Calculated properties

Within HSE06 hybrid DFT, Lu2MgZrO6 (space group Cmc21) is found to have a calculated band gap of 5.66 eV.

tetragonal LiAlSiS4 (space group I-4, tetragonal) was studied in HSEsol, where its calculated band gap equals 4.34 eV.

Within HSE06 hybrid DFT, orthorhombic Na4PdSe3 (space group Immm, orthorhombic) is found to have a calculated band gap of 0.39 eV.

triclinic KBiP2O7 (space group P1, triclinic) was studied in DD-r2SCANH with spin-orbit coupling, where its calculated band gap equals 6.55 eV.

tetragonal TlAgCd2Se4 (space group I-4, tetragonal) was studied in HSE06 hybrid DFT, where its calculated band gap equals 0.59 eV.

Within r2SCANh, monoclinic Ca8Mg8Ti3Si5O32 (space group Pm, monoclinic) is found to have a calculated band gap of 6.14 eV.

tetragonal BaNiOF2 (space group P4/mmm, tetragonal) was studied in r2SCAN+U, where its calculated band gap equals 2.90 eV.

Within r2SCAN meta-GGA, MgMn5As4 (space group Aea2) is found to have a calculated band gap of 0.87 eV.

Mn2CrHf2N5 (space group R3m) was studied in HSE06+D3, where its calculated band gap equals 2.31 eV.

trigonal BaIr2Sb2 (space group P3_221, trigonal) was studied in r2SCAN meta-GGA, where its calculated band gap equals 0.00 eV.

Within HSE06 hybrid DFT, monoclinic TlNbOBr4 (space group C2, monoclinic) is found to have a calculated band gap of 1.78 eV.

Within r2SCAN meta-GGA, cubic Fe3ZrN4 (space group Pm-3m, cubic) is found to have a calculated band gap of 0.00 eV.

Experimentally, BiSBr (Pnma) has a band gap of 1.88 eV (SbSI type). Within HSE06 with spin-orbit coupling, demicheleite-(Br) (BiSBr) (space group Pnma) is found to have a calculated band gap of 2.05 eV.

tetragonal La2Mn3FeSi4 (space group P-4m2, tetragonal) was studied in r2SCAN meta-GGA, where its calculated band gap equals 0.00 eV.

Within GW (G0W0@HSE06), orthorhombic Rb2K2O(O2) (space group Cmmm, orthorhombic) (start: HSE06) is found to have a calculated band gap of 3.34 eV.

Within r2SCAN+U, Sr2CuUO6 (space group P2/m) is found to have a calculated band gap of 0.14 eV.